Computed values

Cu1 Mg1 Ru1 Si1 [No. 216] by GGA-PBEsol -> density of states within about 0.2 eV of the Fermi level 0.435 states/eV per atom, mean Fermi velocity 6.362 10⁵ m/s, shear modulus (Hill average) 39.28 GPa, Young's modulus (Hill average) 109.1 GPa, elastic constant C11 185.0 GPa, elastic constant C12 151.5 GPa
As2 Ba1 Cu4 [No. 65], at 10 gigapascals by DFT-LDA -> density of states within about 0.2 eV of the Fermi level 0.354 states/eV per atom